Q: What does r2SCAN+rVV10 give for STaTe [P-6m2, hexagonal]?
A: The volume is 23.1 Å3/atom.